Computed values

- VNbTa$_2$N$_4$ [P4mm, #99]: MACE-MPA-0 (machine-learned potential) (remark: not the ground state) E$_{form}$ -0.99 eV per atom
- InAlPSb [P2221]: PET-MAD-S 1.6 (machine-learned potential) Debye characteristic temperature from elastic data 277.7 K
- Mo$_5$Ta [Cmmm, #65]: PET-OMAD-S (machine-learned potential) (remark: without LO-TO splitting) highest Γ-point phonon frequency 256 cm-1
- Mo$_2$Si$_3$C$_5$ [R3m, #160], -0.5% uniaxial strain parallel to [0001]: SevenNet-l3i5 (machine-learned potential) ΔE vs. the undeformed cell 0.310 meV per atom, axial stress under uniaxial loading (tensile positive) -1.744 GPa
- Sc4SnN2S [P-6m2]: r²SCAN+SOC E$_{form}$ -1.78 eV per atom
- K$_5$H$_4$Br [Immm, #71]: DFT (r2SCAN) electron effective mass 0.63 m_0
- InGa3P2As2 [R3m], +1.12% shear strain between [0001] and [1-100]: DFT (r2SCAN) theoretical energy band gap 0.63 eV
- HgBeGeSe$_4$ [I$\bar{4}$, #82]: DFT (PBEsol) (remark: doubtful) relative permittivity ε$_r$ (electronic contribution, averaged over directions) 9.936, long-wavelength index of refraction (isotropic average) 3.152
- NiCu$_3$PdSc [R3m, #160]: DFT (PBEsol) density of states within about 0.4 eV of the Fermi energy 0.470 states/eV per atom, Hill shear modulus 72.99 GPa, polycrystalline Young's modulus (Hill) 190.3 GPa, highest phonon frequency at q = 0 for the cell used in the calculation 363.2 cm-1, ΔE$_{mix}$ vs. F$\bar{4}$3m ScPdNi$_4$ and F$\bar{4}$3m ScPdCu$_4$ -12.11 meV per atom, Poisson's ratio ν$_H$ in the Hill approximation 0.304
- VLa$_2$CdO$_6$ [R$\bar{3}$, #148], keeping the MgLa$_2$VO$_6$ lattice: hybrid DFT (HSE06) net magnetic moment μ 0.10 μB/atom
- Ga$_2$Si$_2$O$_7$ [Fd$\bar{3}$m, #227]: DFT-LDA E$_{form}$ -2.60 eV per atom
- Sc$_6$Y$_2$N [Fm$\bar{3}$m, #225]: DFT (PBEsol) mass per unit volume 3.754 g/cc, mean nearest-neighbour (NN) spacing 2.454 angstrom, lattice parameter a 9.347 angstrom, mean distance between the nitrogen site and the 6 closest atoms 2.210 angstrom
- TiRe3S5Te3 [P3m1]: r²SCAN+D3(BJ) density of states within about 0.4 eV of the Fermi energy 0.746 states/eV per atom
- Nb$_4$TiTaSi$_4$ [P4/m, #83], (001) biaxial strain, ε = -0.5%: rev-vdW-DF2 density of states within about 0.2 eV of the Fermi energy 0.539 states/eV per atom
- SnRbTe$_2$F [P2$_1$/m, #11]: PET-MAD-S 1.6 (machine-learned potential) (remark: without LO-TO splitting) highest Γ-point phonon frequency 357 cm-1
- ordered K$_{0.75}$Rb$_{0.25}$I [Cmmm, #65]: DFT (PBEsol) hole eff. mass (directional harmonic avg.) 0.999 m_0, Hill shear modulus 5.88 GPa, polycrystalline Young's modulus (Hill) 15.15 GPa, Poisson's ratio ν$_H$ in the Hill approximation 0.287, longitudinal sound velocity v$_l$ (polycrystalline) 2.437 km s⁻¹
- magnesium orthotitanate [C2/m, #12]: DFT-LDA volume per atom 11.2 A^3/atom
- RuLiCl$_6$ [R$\bar{3}$, #148]: SevenNet-l3i5 (machine-learned potential) (remark: not the ground state) lowest optical-branch frequency at the BZ center (negative for an imaginary mode) 49.66 cm-1
- SnSrRb$_2$S$_4$ [I$\bar{4}$2m, #121]: DFT (PBEsol) volume per atom 28.3 A^3/atom
- Ag2BrCl3 [Pm]: r²SCAN+D3(BJ) volume per atom 24.7 A^3/atom
- WRb$_3$O$_3$F$_3$ [R3, #146]: DFT (PBEsol) electron effective mass 2.55 m_0
- GaAuS$_2$ [I$\bar{4}$2d, #122]: evGW@r²SCAN theoretical smallest direct gap 0.939 eV
- MgRaSbH [P3m1, #156]: r²SCAN+SOC hole eff. mass (directional harmonic avg.) 0.451 m_0
- WSSe [P$\bar{3}$m1, #164], (0001) biaxial strain, ε = -2.4%: GFN1-xTB (tight binding) (remark: doubtful: it relaxed to a cell whose proportions differ from the given one's by over 8%) ΔE vs. the undeformed cell 14.92 meV per atom, average in-plane normal stress (+ tensile, − compressive) -5.795 GPa